Computed values

1. cubic NbOsSb (F4̄3m): r2SCAN heat of formation -0.4 eV atom⁻¹
2. Cu3SbSe4 (I-42m): vdW-DF2 heat of formation -0.2 eV atom⁻¹; vs lab value: formation enthalpy = -178.6 kJ/mol, or -0.2314 eV/atom (298 K, EMF)
3. tetragonal MnFe₂Co₃ (P4/mmm): TM (remark: doubtful: it includes the strain energy of another functional's geometry) heat of formation -0.1 eV atom⁻¹
4. orthorhombic Ba₂SrY (Cmmm): rSCAN (remark: doubtful: it includes the strain energy of another functional's geometry) heat of formation 0.2 eV atom⁻¹
5. rhombohedral LaScSe₂ (R3̄m): MS-B86bl heat of formation -1.8 eV atom⁻¹
6. Cr5Ru3 (P4/mmm): LDA heat of formation 0.2 eV atom⁻¹
7. tetragonal KAg₂VO₄ (I4̄2m): PBEsol heat of formation -1.5 eV atom⁻¹
8. rhombohedral Ba₂Pt₂Zn (R3̄m): SevenNet-0 (machine-learned potential) heat of formation -0.8 eV atom⁻¹
9. tetragonal BaHgF₄ (P4/mmm): BLYP heat of formation -3.1 eV atom⁻¹
10. GaSBr (C2/m): vdW-DF-C09 heat of formation -1.0 eV atom⁻¹
11. orthorhombic In₂GaAsSb₂ (Imm2): r2SCAN heat of formation -0.3 eV atom⁻¹
12. MgGa2 (P6/mmm): PET-OMat-S (machine-learned potential) heat of formation -0.1 eV atom⁻¹; vs lab value: MgGa2 (phase not stated): formation enthalpy = -34.2 kJ/mol (referred to solid Mg and solid Ga)
13. orthorhombic ScGaY₂N₄ (Cmmm): PBEsol heat of formation -1.3 eV atom⁻¹
14. tetragonal YRu₂Sb₂ (I4/mmm): PBEsol heat of formation -0.4 eV atom⁻¹
15. BAl2As2Sb (Pm): MACE-MPA-0 (machine-learned potential) heat of formation -0.1 eV atom⁻¹
16. tetragonal WCu (P4/mmm): LDA heat of formation 0.3 eV atom⁻¹